Task: estimate the rev-vdW-DF2 result for COOH adsorbed on Mo(110) precovered with 1.7 C6H6 per nm² (1.75 nm² cell) (remark: this method missed its lab check on clean surfaces).
Answer: ΔE_form with H₂O, CH₄ and H₂ gases as the energy reference 0.51 eV

Q: What does HSE06 (relaxed in HSE06) give for O at an interstitial site in amorphous In-Zn oxide (In:Zn = 1:5 at. ratio) (mean over sites, E_F = E_c, versus ½O₂) (remark: a learned potential made the glass; not checked against measurements, and a related check on crystals missed)?
A: The E_f (q = -1) is 0.43 eV and the E_f (q = -2) is -0.73 eV.

Q: What does hybrid DFT (HSE06) give for a missing aluminum atom near the interface of Al₀.₂₅Ga₀.₇₅N coherently grown on GaN(0001) (6.1 Å into the Al0.25Ga0.75N from interface 2, the N face, (000-1), of GaN against Al0.25Ga0.75N, at a site bonded to 4 N, Fermi level at the VBM of GaN, against fcc Al) (remark: one site in one model; the defect moves or rebonds away from this site; a hybrid's energy for a metal is a doubtful reference; not checked against measurements)?
A: The E_f (q = +4) is 7.26 eV, the E_f (q = +3) is 7.22 eV and the E_f (q = +2) is 8.14 eV.

Q: What does rev-vdW-DF2 give for surface-bound SiHBr₂ on silicon-terminated Mo₅Si₃(110) (remark: this method missed its lab check)?
A: The ΔE_form with HBr, SiH₄ and H₂ gases as the energy reference is -3.26 eV.

Q: What does RPBE//rev-vdW-DF2 give for CH2CH2OH adsorbed on Ru(0001) precovered with 9.8 CO per nm² (1.02 nm² cell) (remark: the same calculation in rev-vdW-DF2 missed its lab check on clean surfaces)?
A: The ΔE_form with CH₄, H₂O and H₂ gases as the energy reference is 3.14 eV and the adsorption energy difference from the bare surface (positive if weaker) is 0.64 eV.

Task: estimate the r²SCAN+rVV10//rev-vdW-DF2 result for Al(CH₃CH(CH₂)CH₃)F on the Al-terminated NiAl(100) surface (remark: the same calculation in rev-vdW-DF2 missed its lab check).
Answer: formation energy relative to Al(s), CH₄(g), HF(g) and H₂(g) -0.36 eV

Task: estimate the hybrid DFT (HSE06) result for interstitial O near the SiO₂/Si(111) interface (a-SiO₂ at 6.2 Å from interface 1, q = 0 with 2 bonded Si, q = -2 with 2 bonded Si, Fermi level at E_V(Si), against gas-phase O₂ molecules) (remark: one site in one model; the defect moves or rebonds away from this site; not checked against measurements).
Answer: E_f (q = 0) 1.63 eV

Q: What does hybrid DFT (HSE06) give for near-interfacial oxygen vacancy in the HfSiO₄/Si(001) system (1.2 Å into the amorphous HfSiO4 from interface 2, the lower (001) face of Si against HfSiO4, at a site bonded to 1 Hf + 1 Si, Fermi level at the VBM of Si, against O2 molecules) (remark: one site in one model; not converged with the cell's size; a lower structure may be missing; not checked against measurements)?
A: The E_f (q = +2) is 6.04 eV.

Task: estimate the optB88-vdW//rev-vdW-DF2 result for CF₃C(O)CC(CF)O* on Al/Cu-terminated θ-CuAl₂(101) (remark: the same calculation in rev-vdW-DF2 missed its lab check).
Answer: reaction energy of formation from gaseous H₂O, CH₄, HF and H₂ 8.06 eV

Q: What does optB88-vdW//rev-vdW-DF2 give for SiICH₃ on the silicon-terminated (021) surface of C49-phase TiSi₂ (lattice parameters a < c < b) (remark: the same calculation in rev-vdW-DF2 missed its lab check; some starts fell apart, so it may be short-lived)?
A: The reaction energy of formation from gaseous CH₄, SiH₄, HI and H₂ is -1.37 eV.

Q: What does DFT (r2SCAN) give for an O vacancy near the interface of SiO2 on Si0.75Ge0.25(001) strained to Si (0.4 Å into the amorphous SiO2 from interface 1, at a site bonded to 2 Si, Fermi level at the VBM of Si0.75Ge0.25, against O2 molecules) (remark: one site in one model; not checked against measurements)?
A: The E_f (q = +2) is 8.22 eV, the E_f (q = +1) is 7.93 eV and the E_f (q = 0) is 5.04 eV.

Q: What does DFT (r2SCAN) give for N on O's site near the interface of amorphous Al2O3 on amorphous In3GaZn2O8 (0.1 Å into the amorphous In3GaZn2O8 from interface 1, at a site bonded to 1 Al + 1 Ga + 1 In, Fermi level at the VBM of amorphous In3GaZn2O8, against N2 molecules and O2 molecules) (remark: one site in one model; includes a wider rearrangement of the stack; not converged with the cell's size; its depth differs with its charge; not checked against measurements)?
A: The E_f (q = +5) is -0.02 eV.